amorphous gallium-zinc oxide (1:5 Ga:Zn), Zn atom (bonded to 4 O at 1.93 to 2.06 Å), defect-free, quenched sample 5
functional: HSE06 on r2SCAN geometries
remark: such values missed their lab check; a learned potential made the glass
QCC C_Q for Zn-67: 14.0 MHz

ZrCl4 on AlN(10-10) with every surface Al bonded to one F and every surface N bonded to one H, coverage 1.08 per nm², intact
functional: r2SCAN+rVV10
energy cost of deforming the surface to its adsorbed geometry: 0.19 eV
adsorbate distortion energy: 0.71 eV
interaction energy between the deformed adsorbate and the deformed surface: -2.30 eV
nonlocal dispersion contribution to the adsorption energy: -0.46 eV
zero-point energy change upon adsorption (ΔZPE): 0.03 eV
ω_max of the adsorbate (harmonic): 408 cm^-1

the reaction Mo(CO)6* + O* → Mo(CO)5* + CO2* on Mo(321) precovered with 10.8 O per nm², 1.67 nm² cell
functional: rev-vdW-DF2
remark: this method missed its lab check on clean surfaces' barriers; the barrier may be too high, as the path starts above the reactants' lowest state; it binds differently on the clean surface; the clean surface's cell may differ in width
E_TS(covered) − E_TS(clean), both relative to the gas phase: 6.82 eV

F adatom on Si-terminated Mo3Si(110) at an F precoverage of 5.9 nm⁻², 1.35 nm² cell
functional: optB88-vdW//rev-vdW-DF2
remark: the same calculation in rev-vdW-DF2 missed its lab check on clean surfaces
adsorption energy E_ads (negative = bound): -4.40 eV
adsorption energy difference from the bare surface (positive if weaker): 0.68 eV

amorphous indium-zinc oxide (5:1 In:Zn), In atom (bonded to 5 O at 2.11 to 2.23 Å), defect-free, quenched sample 6
functional: r²SCAN
remark: such values missed their lab check, which had only other elements; a learned potential made the glass
QCC C_Q for In-115: -154 MHz
EFG asymmetry parameter η: 0.88

reaction Hf(CH3)2Cp2(g) + 2 SiH2I2(g) → HfSi(s) + 2 CpH(g) + SiI4(g) + 1/2 C2H4(g) + H2(g) + CH4(g)
functional: RPBE//rev-vdW-DF2
remark: this method missed its lab check, putting depositions too far uphill
electronic energy of reaction: 0.10 eV
free energy change of the reaction at 200 °C, 1 bar of each gas: -1.28 eV
free energy change of the reaction at 300 °C, 1 bar of each gas: -1.58 eV
free energy change of the reaction at 400 °C, 1 bar of each gas: -1.86 eV

rutile SnO2 (space group P42/mnm), Pd on Sn's site, charge -1, spin 1/2, about C2h symmetry, nucleus: Sn with 6 O at 1.99 to 2.08 Å, 3.72 Å from the atom with the most spin, mean of 2 alike
functional: PBEsol on HSE06 geometries
remark: rough, as it's sensitive to the k-mesh; the isotropic part lacks core polarization
a_iso(¹¹⁹Sn): -16.1 MHz
anisotropic ¹¹⁹Sn hyperfine coupling constant b (A∥ = a + 2b): -6.55 MHz

gaseous Y(iPr)Cl2⁻, doublet, anion of: dichloro(isopropyl)yttrium
functional: ωB97X-D3(BJ)
r(Y-C) (center to ligand): 2.325 Å
r(Y-Cl) (center to ligand): 2.521 Å
carbon–yttrium–chlorine angle: 107 deg
θ_Cl-Y-Cl: 116 deg

H-transfer step SiH3N(C(CH3)(NCH(CH3)2))(CH(CH3)2)* → SiH2N(C(CH3)(NCH(CH3)2))(CH(CH3)2)* + H* on the Ni/Si-terminated NiSi(010) surface (axes b < a < c)
functional: harmonic transition-state theory on r2SCAN+rVV10//rev-vdW-DF2
remark: the same calculation in rev-vdW-DF2 missed its lab check on barriers
log10 of the reverse rate constant in s⁻¹ at 300 °C, per site at unit coverages: 4.9
log10 of the reactive sticking coefficient at 300 °C: 0.0

SiHCl3* dissociation into SiHCl2* and Cl* on the Si-terminated (112) surface of tetragonal MoSi2 with 5.6 preadsorbed I atoms per nm², 1.24 nm² cell
functional: harmonic transition-state theory on RPBE//rev-vdW-DF2
remark: the barrier may be too high, as the path starts above the reactants' lowest state; the surface itself rearranges; the layer rearranges into a higher form than its reference, and a lower one may exist; the search may have missed a lower arrangement of the layer
log10 of the probability of reaction per impinging gas molecule at 300 °C, provided the layer does not block it: -31.7

hafnium oxide (HfO2), struck Hf lattice atom, monoclinic baddeleyite structure, axes a < b < c, β = 99°, bonded to 7 O, 192-atom cell at 0 K, kicked along [-0.6 -0.44 1], 25° from pointing at a bonded neighbour, on a line that passes 0.9 Å from the O atom 2.0 Å ahead, one trajectory after a recoil of 17.2 eV
functional: r2SCAN molecular dynamics
remark: may be off, as a trajectory didn't conserve energy well
potential energy relative to the perfect crystal at 10.55 fs: 2.13 eV
potential energy relative to the perfect crystal at 13.35 fs: 3.22 eV
potential energy relative to the perfect crystal at 19.43 fs: 5.29 eV
potential energy relative to the perfect crystal at 28.18 fs: 8.23 eV
potential energy relative to the perfect crystal at 42.31 fs: 10.47 eV
potential energy relative to the perfect crystal at 61.06 fs: 10.86 eV

otherwise bare β2(2×4)-reconstructed GaAs(001) surface, reaction PH3(g) + Cl* → PH2* + HCl(g) (exchange with a surface group; the molecule's H atom bonds to the surface group's Cl atom, and the rest of the molecule stays on the surface) at a surface Ga atom at the trench's edge, a neighbouring As bears H, 2.55 nm² cell
functional: transition-state theory on RPBE//r2SCAN+rVV10
remark: not checked against measurements; a higher saddle may lie on the way; the barrier may be largely the molecule's release from another site
log10 of the rate in s⁻¹ per unoccupied site for gas-phase reactant at 1 Torr crossing the barrier at 400 °C: -10.3
log10 of the rate in s⁻¹ per unoccupied site for gas-phase reactant at 1 Torr crossing the barrier at 550 °C: -7.9
log10 of the rate in s⁻¹ per unoccupied site for gas-phase reactant at 1 Torr crossing the barrier at 700 °C: -6.3

amorphous indium-gallium oxide (1:2 In:Ga), O atom (neighbours Ga at 1.82 Å (which has 3 O), Ga at 1.89 Å (5 O), In at 2.10 Å (6 O); 2.7 Å from the defect) at an O vacancy (charge 0; the missing O was bonded to 3 Ga; nearest metals Ga at 1.4 Å, Ga at 1.6 Å, Ga at 2.3 Å, In at 3.2 Å and In at 3.7 Å)
functional: LAK ΔSCF on r2SCAN geometries
remark: not checked against measurements; a learned potential made the glass; includes a lasting rearrangement of the glass
O 1s binding energy relative to the average for oxygen in the defect-free film: -0.92 eV

hafnium carbide (HfC) (space group Fm-3m), vacancy-assisted Ir migration, on Hf's site, paired with a vacancy of Hf, rich limits set by the pure elements or spontaneous vacancies, ignoring other compounds
functional: PBEsol on r2SCAN geometries
remark: the same calculation in r2SCAN missed its lab check; diffusion in real samples may be far faster
diffusion activation energy at the equilibrium vacancy concentration under Hf-rich conditions: 12.40 eV
diffusion activation energy at the equilibrium vacancy concentration under C-rich conditions: 11.19 eV

Hf-site Ga near the a-HfO2/a-In3GaZn2O8 interface, 1.9 Å into the amorphous HfO2 from interface 1, at a site bonded to 8 O
functional: HSE06
remark: one site in one model; includes a wider rearrangement of the stack; involves a charge at which the stack's own anions bond to each other; not converged with the cell's size; this method missed its lab check; includes rebonding
mass-weighted atomic displacement on charge capture or emission, ΔQ (+1/-1): 12.9 amu^½ Å

substitutional Fe_Ti at the 180° domain boundary on (110) in tetragonal PbTiO3, with a and b clamped to SrTiO3, charge -1, defect at (0.5, 0.5, 0.5) of the non-polar parent's cell, one defect per 91 Å² of wall
functional: r2SCAN+rVV10
remark: not checked against measurements
intrinsic domain-wall motion barrier (no defect) for the same wall area: 0.339 eV